Calculated properties

Calculations on AsBaIPb in Pmm2 with TPSS (remark: doubtful: the gap is so narrow that the bands may be inverted) yield a hole conductivity effective mass (directional harmonic mean) of 0.875 m0.

Calculations on ordered W₀.₅Mo₀.₅S₀.₂₅Se₁.₇₅ in P3m1 ((0001) plane strained biaxially by -0.8%) with optB88-vdW yield a hole conductivity effective mass (directional harmonic mean) of 1.136 m0.

Calculations on Hf4SO7 in P1 with DFT (PBE) (remark: doubtful) yield a hole conductivity effective mass (directional harmonic mean) of 1.652 m0.

With DFT (LDA), we obtain for Cd2Zn2S3Se in P3m1 a hole conductivity effective mass (directional harmonic mean) of 0.283 m0.

With DFT (LDA), we obtain for a sheet of GaSe (remark: doubtful) a hole conductivity effective mass (directional harmonic mean) of 3.098 m0.

Calculations on AuGaCl4 in C2/m with DFT (LDA) (remark: doubtful) yield a hole conductivity effective mass (directional harmonic mean) of 3.052 m0.

With DFT (PBEsol), we obtain for ordered Hf₀.₅Zr₀.₅O₂ in Pc (+2% biaxial strain parallel to (100), zero out-of-plane strain) a hole conductivity effective mass (directional harmonic mean) of 2.507 m0, a strain energy per atom of 13.14 meV atom⁻¹ and a half-trace of the in-plane stress tensor (compression negative) of 8.874 GPa.

With DFT (PBEsol), we obtain for GeO₈Si₂Zr in C2 (remark: doubtful) a hole conductivity effective mass (directional harmonic mean) of 3.121 m0.